Relaxed structures from a DFT study of MeCpH adsorbed on Si-terminated ZrSi2(021) (axes c < a < b)

They can include metastable forms and reference structures, such as a clean host or a free molecule. Learned potentials proposed many of the starting structures, and made any amorphous part.

A slab (C6H8Si36Zr18), relaxed in rev-vdW-DF2 with the first 30 atoms held:
68
Lattice="9.9472 0 0 -3.7619 9.2084 0 0 0 25" pbc="T T F"
Si 2.498 0.55 6
Si 4.559 3.619 6
Si 6.621 6.689 6
Si 7.399 1.712 6.352
Si -0.487 4.781 6.352
Si 1.575 7.851 6.352
Zr 9.669 0.187 7.045
Zr 1.783 3.256 7.045
Zr 3.845 6.326 7.045
Zr 4.782 1.242 7.301
Zr 6.844 4.311 7.301
Zr -1.041 7.381 7.301
Si -0.833 2.787 7.994
Si 1.229 5.856 7.994
Si 3.291 8.926 7.994
Si 2.007 0.879 8.345
Si 4.068 3.949 8.345
Si 6.13 7.018 8.345
Si 5.917 2.707 9.291
Si -1.969 5.777 9.291
Si 0.093 8.846 9.291
Si 8.756 0.8 9.642
Si 0.871 3.869 9.642
Si 2.932 6.939 9.642
Zr 3.141 2.345 10.335
Zr 5.202 5.414 10.335
Zr -2.683 8.484 10.335
Zr 6.14 0.33 10.591
Zr 8.202 3.4 10.591
Zr 0.316 6.469 10.591
Si 0.502 1.89 11.274
Si 2.561 4.951 11.28
Si 4.633 8.035 11.284
Si 5.433 3.026 11.629
Si -2.449 6.106 11.63
Si -0.425 9.195 11.646
Si 7.252 1.796 12.578
Si -0.622 4.886 12.577
Si 1.401 7.969 12.576
Si 4.331 5.999 12.978
Si 2.248 2.919 13.059
Si -3.548 9.093 13.07
Zr 4.568 1.384 13.609
Zr 6.689 4.417 13.581
Zr -1.252 7.526 13.607
Zr 1.683 5.594 13.819
Zr 3.704 8.6 13.829
Zr -0.384 2.486 13.867
Si 4.015 4.032 14.407
Si 6.032 7.034 14.413
Si 1.839 1.006 14.577
Si 7.021 1.93 14.914
Si -0.83 5.048 14.913
Si 1.116 8.157 14.888
H 6.35 4.654 16.209
C 4.097 4.692 16.279
C 5.499 6.737 16.321
C 3.271 5.926 16.382
C 4.041 7.049 16.389
H 2.174 5.92 16.459
H 3.653 8.075 16.478
C 5.507 5.217 16.658
H 3.75 3.861 16.914
H 6.315 8.647 17.01
H -2.495 7.285 17.112
C 6.395 7.572 17.234
H 5.644 5.115 17.755
H 6.115 7.411 18.29

A slab (C6H8Si36Zr18), relaxed in rev-vdW-DF2 with the first 30 atoms held:
68
Lattice="9.9472 0 0 -3.7619 9.2084 0 0 0 25" pbc="T T F"
Si 2.498 0.55 6
Si 4.559 3.619 6
Si 6.621 6.689 6
Si 7.399 1.712 6.352
Si -0.487 4.781 6.352
Si 1.575 7.851 6.352
Zr 9.669 0.187 7.045
Zr 1.783 3.256 7.045
Zr 3.845 6.326 7.045
Zr 4.782 1.242 7.301
Zr 6.844 4.311 7.301
Zr -1.041 7.381 7.301
Si -0.833 2.787 7.994
Si 1.229 5.856 7.994
Si 3.291 8.926 7.994
Si 2.007 0.879 8.345
Si 4.068 3.949 8.345
Si 6.13 7.018 8.345
Si 5.917 2.707 9.291
Si -1.969 5.777 9.291
Si 0.093 8.846 9.291
Si 8.756 0.8 9.642
Si 0.871 3.869 9.642
Si 2.932 6.939 9.642
Zr 3.141 2.345 10.335
Zr 5.202 5.414 10.335
Zr -2.683 8.484 10.335
Zr 6.14 0.33 10.591
Zr 8.202 3.4 10.591
Zr 0.316 6.469 10.591
Si 0.513 1.889 11.27
Si 2.566 4.955 11.276
Si 4.629 8.019 11.267
Si 5.394 3.057 11.654
Si -2.458 6.12 11.65
Si -0.411 9.17 11.651
Si 7.222 1.83 12.556
Si -0.645 4.889 12.566
Si 1.414 7.957 12.567
Si 2.277 2.964 13.046
Si 4.297 5.977 13.034
Si -3.554 9.069 13.002
Zr 4.565 1.393 13.623
Zr 6.622 4.454 13.621
Zr -1.208 7.493 13.685
Zr -0.418 2.488 13.773
Zr 3.723 8.654 13.769
Zr 1.675 5.558 13.869
Si 6.013 7.121 14.441
Si 1.859 0.934 14.462
Si 3.9 4.069 14.563
Si 7.01 1.971 14.878
Si -0.85 4.968 14.896
Si 1.265 8.117 14.898
H 9.153 0.554 15.997
C 6.199 7.695 16.328
C 1.416 0.546 16.373
C 9.916 0.017 16.581
C -2.324 7.393 16.689
C -1.556 8.514 16.689
H 5.469 7.135 16.933
H 1.12 2.608 17.03
H -1.976 6.397 16.957
H -0.502 8.547 16.965
H 2.803 2.062 17.128
C 1.758 1.741 17.263
H 9.668 0.172 17.65
H 1.612 1.479 18.326

A slab (C6H8Si36Zr18), relaxed in rev-vdW-DF2 with the first 30 atoms held:
68
Lattice="9.9472 0 0 -3.7619 9.2084 0 0 0 25" pbc="T T F"
Si 2.498 0.55 6
Si 4.559 3.619 6
Si 6.621 6.689 6
Si 7.399 1.712 6.352
Si -0.487 4.781 6.352
Si 1.575 7.851 6.352
Zr 9.669 0.187 7.045
Zr 1.783 3.256 7.045
Zr 3.845 6.326 7.045
Zr 4.782 1.242 7.301
Zr 6.844 4.311 7.301
Zr -1.041 7.381 7.301
Si -0.833 2.787 7.994
Si 1.229 5.856 7.994
Si 3.291 8.926 7.994
Si 2.007 0.879 8.345
Si 4.068 3.949 8.345
Si 6.13 7.018 8.345
Si 5.917 2.707 9.291
Si -1.969 5.777 9.291
Si 0.093 8.846 9.291
Si 8.756 0.8 9.642
Si 0.871 3.869 9.642
Si 2.932 6.939 9.642
Zr 3.141 2.345 10.335
Zr 5.202 5.414 10.335
Zr -2.683 8.484 10.335
Zr 6.14 0.33 10.591
Zr 8.202 3.4 10.591
Zr 0.316 6.469 10.591
Si 0.513 1.893 11.274
Si 2.568 4.95 11.269
Si 4.628 8.025 11.32
Si 5.41 3.036 11.642
Si -2.461 6.105 11.633
Si -0.396 9.196 11.643
Si 7.245 1.791 12.579
Si -0.645 4.887 12.586
Si 1.446 7.962 12.587
Si 2.271 2.942 12.979
Si 4.311 5.986 13.027
Si -3.553 9.085 13.081
Zr 4.577 1.394 13.629
Zr 6.63 4.428 13.58
Zr -1.209 7.528 13.57
Zr -0.385 2.502 13.849
Zr 1.664 5.548 13.851
Zr 3.728 8.622 13.98
Si 6.101 7.033 14.394
Si 1.876 1.031 14.505
Si 3.868 4.029 14.525
Si 7.032 2.013 14.894
Si -0.888 5.052 14.922
Si 1.137 8.094 14.907
H 3.627 6.441 16.207
C 5.79 7.108 16.314
C 4.309 7.287 16.28
H -2.868 8.952 16.399
H 6.144 6.17 16.764
C 3.983 8.549 16.851
C 6.329 8.377 17
H 2.968 8.919 16.997
H -0.427 2.031 17.066
C 8.887 0.011 17.254
C 8.989 1.381 17.797
H -3.084 8.138 17.94
H 8.008 1.832 17.996
H -0.35 1.407 18.716
